DFT results

Q: What does LAK ΔSCF on r2SCAN geometries give for a Si atom (bonded to 3 O at 1.61 to 1.71 Å and 1 Si at 2.46 Å; 1.5 Å from the defect's centre; 3.0 Å into the amorphous SiO2 from the electrode's outer plane) at an O vacancy (3.9 Å into the amorphous SiO2 from the electrode's outer plane) in a stack of TiN(001)/a-SiO2/TiN(001) stack with 1.7 extra O atoms per nm² (remark: atoms' shifts narrowly missed their lab check; one small model of the interface; the oxide's binding energies are probably too high)?
A: The Si 2p core-electron binding energy (CEBE) from the Fermi level, with one-line calibration to experiment is 102.70 eV.